Computed values

Ti3SiO8 (C2/m, monoclinic), -1% biaxial strain in the (001) plane by PET-OMat-S+D3(BJ) (machine-learned potential) → volume 10 A^3/atom